Calculated properties

[r2SCAN+rVV10] amorphous Al2O3 with 7.2 OH per nm², Si atom (bonded to 3 O and C) of intact adsorbed SiPh(OMe)3, coverage 0.45 per nm² (remark: one small patch, and a learned potential made the glass; the surface is metastable, as it has a lower form): minimum bond distance r_min(Si–O) = 1.62 Å, Si-O bond length (max) = 1.70 Å, Si-C bond distance = 1.84 Å, vertical distance above the highest heavy atom of the adsorbate-free surface = 0.9 Å